Computed values

HSE03 gives the IrCoCuAl(110) surface in F-43m (d_slab = 4.1 Å) (remark: doubtful: it includes the strain energy of another functional's geometry) a surface energy of 1.68 J/m2.